DFT results

When wurtzite Al0.83Sc0.17N with 8.33% Lu on the cation sublattice (stress-free, one quasi-random Al36Sc8Lu4N48 cell, single domain) is calculated with r²SCAN (remark: not checked against measurements), the elastic constant C11 is 319 GPa, the elastic constant C12 is 145 GPa, the elastic constant C13 is 126 GPa, the elastic constant C33 is 251 GPa and the elastic constant C44 is 103 GPa.

We ran r2SCAN+rVV10 on polar orthorhombic (Pca21) HfO2 with Ga on 18.8% of the cation sites and compensating vacancies on 4.69% of the O sites (stress-free, one quasi-random Hf26Ga6O61 cell, single domain, axis 1 the long one and 3 along the polarization as counted from fluorite) (remark: not checked against measurements) and found that its elastic constant C11 is 300 GPa, its elastic constant C22 is 350 GPa, its elastic constant C33 is 339 GPa, its elastic constant C23 is 116 GPa, its elastic constant C13 is 89 GPa and its elastic constant C12 is 126 GPa.

When wurtzite Al0.75Sc0.25N with 8.33% Ga on the cation sublattice ((0001) film at +2% biaxial strain, one quasi-random Al32Sc12Ga4N48 cell, single domain) is calculated with LDA (remark: not checked against measurements), the elastic constant C11 is 305 GPa, the elastic constant C12 is 139 GPa, the elastic constant C13 is 131 GPa, the elastic constant C33 is 188 GPa and the elastic constant C44 is 112 GPa.

We ran r2SCAN+rVV10 on polar orthorhombic (Pca21) HfO2 with Sc on 6.25% of the cation sites and W on 3.12% of the cation sites (stress-free, one quasi-random Hf29Sc2WO64 cell, single domain, axis 1 the long one and 3 along the polarization as counted from fluorite) (remark: not checked against measurements) and found that its elastic constant C11 is 389 GPa, its elastic constant C22 is 407 GPa, its elastic constant C33 is 398 GPa, its elastic constant C23 is 130 GPa, its elastic constant C13 is 111 GPa and its elastic constant C12 is 148 GPa.

We ran PBEsol on wurtzite AlN with Zn on 16.7% of the cation sites and Zr on 16.7% of the cation sites (stress-free, one quasi-random Al32Zn8Zr8N48 cell, single domain) (remark: not checked against measurements) and found that its elastic constant C11 is 296 GPa, its elastic constant C12 is 140 GPa, its elastic constant C13 is 122 GPa, its elastic constant C33 is 242 GPa and its elastic constant C44 is 85 GPa.

We ran r²SCAN on polar orthorhombic (Pca21) HfO2 with B on 12.5% of the cation sites and compensating vacancies on 3.12% of the O sites (stress-free, one quasi-random Hf28B4O62 cell, single domain, axis 1 the long one and 3 along the polarization as counted from fluorite) (remark: not checked against measurements) and found that its elastic constant C11 is 297 GPa, its elastic constant C22 is 310 GPa, its elastic constant C33 is 356 GPa, its elastic constant C23 is 98 GPa, its elastic constant C13 is 91 GPa and its elastic constant C12 is 95 GPa.

When polar orthorhombic (Pca21) ZrO2 with Ti on 12.5% of the cation sites ((111) film at -2% biaxial strain, one quasi-random Zr28Ti4O64 cell, single domain, axis 1 the long one and 3 along the polarization as counted from fluorite) is calculated with r²SCAN (remark: not checked against measurements), the elastic constant C11 is 339 GPa, the elastic constant C22 is 379 GPa, the elastic constant C33 is 364 GPa, the elastic constant C23 is 116 GPa, the elastic constant C13 is 87 GPa and the elastic constant C12 is 129 GPa.

When w-Zn0.67Mg0.33O containing uncompensated V_O at 2.08% of the O sites (stress-free, one quasi-random Zn32Mg16O47 cell, single domain) is calculated with LDA (remark: not checked against measurements), the elastic constant C11 is 206 GPa, the elastic constant C12 is 120 GPa, the elastic constant C13 is 109 GPa, the elastic constant C33 is 200 GPa and the elastic constant C44 is 42 GPa.